Simulation summary

We ran r2SCAN+rVV10 on the reaction O-H* + HfCl4 → O-HfCl3* + HCl at a full inhibitor layer of (3-aminopropyl)triethoxysilane (bound by APTES + H* → SiC7H18NO2* + C2H6O; 1.4 per nm²), less one molecule per cell, on amorphous SiO2 film surface with an areal OH density of 4.1/nm² (lateral cell area: 1.45 nm²) (remark: one patch of a glass that a learned potential made; the slab has a lower form) and found that its reacting H-Cl distance at the transition state is 1.36 Å, its reacting Hf-O distance at the transition state is 2.06 Å, its reacting O-H distance at the transition state is 1.61 Å and its reacting Hf-Cl distance at the transition state is 2.88 Å.